Calculations on InSbSeTe2 in R3m (+1.5% [1-100] uniaxial strain) with PBEsol+D3 yield a theoretical band gap Eg of 0.00 eV.